Simulation summary

[r2SCAN] CaEuPdPtGe6 (space group Amm2): energy of mixing from Eu2PdPtGe6 and Ca2PdPtGe6 in the Amm2 structure = -0.533 meV/atom, Poisson's ratio (Hill average) = 0.350, longitudinal speed of sound in a polycrystal = 4.072 km/s, transverse speed of sound in a polycrystal = 1.954 km/s, elastic Debye temperature = 241.1 K